DFT results

With MS-PBEl, we obtain for a Bi dopant on a Sn site (Bi_Sn) (6-fold site) in a sheet of Sn2O3 (1 in every 12 substituted) (remark: doubtful) an electron affinity (EA) of 5.40 eV. Calculations on W6Mo (C2/m) with PET-OMAD-S (machine-learned potential) (remark: without LO-TO splitting) yield a maximum zone-center phonon frequency (no LO-TO splitting) of 228 cm⁻¹. Calculations on the neutral Sn self-interstitial (Sn_i) in TiVSn2S8 (C2/m) (cell size N_atoms = 24) with PBEsol yield a density of states within about 0.4 eV of the Fermi energy of 0.389 states/eV per atom, a spin polarisation of the electronic states near the Fermi level of 26.10 %, a net magnetic moment of the simulation cell (spin only) of 3.028 μB and a largest local magnetic moment (spin contribution) of 1.066 μB. Calculations on the (001) surface of SnGe (Pmma) (12.3 Å film, hydrogen-capped) with optPBE-vdW (remark: doubtful: it includes the strain energy of another functional's geometry) yield a surface energy γ relative to the bulk crystal and gas-phase H2 of 0.976 J m⁻². With LDA, we obtain for UPt2Sn (P6_3/mmc) a total magnetic moment per atom of 0.30 Bohr magnetons per atom. With rev-vdW-DF2, we obtain for Nb4VIr5(110) surface (P4/mmm) (d_slab = 4.0 Å) a workfunction of 4.71 eV. With PET-OMat-S (machine-learned potential), we obtain for a neutral vacancy on the Te sublattice (V_Te) (site 1 of 3) in WMo2Te6 (P-6m2) (relative to the pure elements, supercell of 36 atoms) (remark: doubtful: it includes the strain energy of another functional's geometry) an E_form of 2.76 eV. Calculations on In2Ga2Al2AsSb5 (P1) with HSE06 yield a density ρ of 5.139 g/cm3, a mean nearest-neighbour (NN) spacing of 2.618 Å, a lattice constant a of 6.195 Å, a b lattice parameter of 7.588 Å, a length of lattice vector c of 8.787 Å and an average bond length from Ga to its 4 closest atoms of 2.653 Å. Calculations on Hf2CSe (R3m) with PET-OMAD-S (machine-learned potential) yield a volume per atom of 15.5 Å³ per atom. With optB88-vdW, we obtain for LuIrSn(10-10) surface (P-62m) (d_slab = 12.9 Å) a workfunction of 3.93 eV. Calculations on the (110) surface of Sc5Ru4Au (P4/mmm) (9.1 Å film) with HSE12 yield a workfunction of 3.95 eV. Calculations on a P dopant on a Se site (P_Se) (site 3 of 3) in Hf3Sn2S7Se3 (P3m1) (1 in every 9 substituted) with r2SCAN+rVV10 (remark: doubtful: the moment doesn't fit the electron count, so bands are partly filled on this k-mesh) yield a net magnetic moment of the simulation cell (spin only) of 0.750 μB and a largest local magnetic moment (spin contribution) of 0.171 μB.